First-principles data

Compound; Symmetry; System; experimental value; Method; Remark; Electron affinity [eV]
MgCdTe2; R3m; (11-20) surface, 7.0 Å film; -; GGA-PBEsol; -; 3.46
(111) cubic Mg2Sn surface; -; film thickness 7.9 Å; -; r2SCAN+rVV10; -; 2.94
orthorhombic ordered W0.5Mo0.5Se2; Pmmn; sheet, 2 layers thick; -; optB88-vdW; -; 4.02
(11-20) rhombohedral Ge3C surface; R3m; film thickness 3.7 Å; -; GGA-PBEsol; -; 4.15
(110) tetragonal SnS2 surface; I-42d; film thickness 15.2 Å; SnS2 (P-3m1): electron affinity 4.16 eV (single crystal, 300 K, slight surface contamination, possible band bending, XPS and IPES); HSE06@PBE; -; 4.87
(10-11) rhombohedral Rb2O surface; R-3m; film thickness 18.2 Å; -; r²SCAN; -; 1.13
(111) cubic K2PdCl6 surface; Fm-3m; film thickness 23.0 Å; -; LDA; -; 5.93
PbSn4Se5; I4/mmm; (110) surface, 9.0 Å film; -; rVV10; -; 3.98
ScInN2; R-3m; (11-20) surface, 6.5 Å film; -; B3LYP; -; 3.73
MgZnCl4; -; sheet; -; r²SCAN; -; 2.97
(100) orthorhombic KLaHf2O6 surface; Imm2; film thickness 11.7 Å; -; GGA-PBEsol; -; 2.18
(110) cubic KI surface; Pm-3m; film thickness 6.1 Å; KI (Fm-3m): electron affinity 1.1 eV; HSEsol; -; 1.78
(11-20) trigonal Rb2PdC2 surface; P-3m1; film thickness 5.3 Å; -; r²SCAN; -; 0.42
(11-20) rhombohedral ordered Cd0.2Zn0.8Se surface; R3m; film thickness 4.1 Å; -; r²SCAN; -; 3.46
diamond-cubic Ge; Fd-3m; (001) surface, 10.1 Å film, hydrogen-capped; -; HSE; -; 3.30
(010) orthorhombic ordered Ge0.5Sn0.5O2 surface; Cmmm; film thickness 10.0 Å; -; TPSS; -; 5.97
Al3BN4; -; sheet; -; rVV10; -; 2.63
ScIn3Te4; -; (100) film, ~8 Å thick, outermost Te replaced by S; -; LDA; -; 5.02
(111) cubic CdF2 surface; -; film thickness 15.6 Å; CdF2 (fluorite, Fm-3m): electron affinity 4 eV (single crystal, photoemission yield); WC; -; 5.15
Ge5SiAsP5; -; neutral As antisite on the P site (site 3 of 5) in a sheet, 36 atoms/cell; -; GGA-PBE; doubtful; 4.17
(10-10) hexagonal InGaO3 surface; P6_3/mmc; film thickness 11.5 Å; -; HSE06@PBE; -; 4.67
Cs2SiF6; Fm-3m; (110) surface, 6.3 Å film; -; GGA-PBE; -; 0.52
(11-20) trigonal MgHgZnS3 surface; P3m1; film thickness 7.9 Å; -; HSE06@PBE; -; 3.87
(110) orthorhombic YAl2N3 surface; Cmc2_1; film thickness 5.0 Å; -; GGA-PBEsol; -; 1.75